## VBe<sub>8</sub>Sn<sub>3</sub>Si<sub>4</sub>P<sub>16</sub> [No. 82]
r²SCAN results
remark: the magnetic order is undecided
net moment: 0.03 μB/atom

## palladium sulfide Pd<sub>6</sub>S [No. 163], (0001) surface plane
RPBE results
work function: 5.12 eV